Task: estimate the r²SCAN result for CaCo2B2 [I4/mmm, #139].
Answer: cell volume per atom 12.4 Å³ per atom

Task: estimate the r²SCAN result for NaCaSbF6 [P3, #143].
Answer: cell volume per atom 12.8 Å³ per atom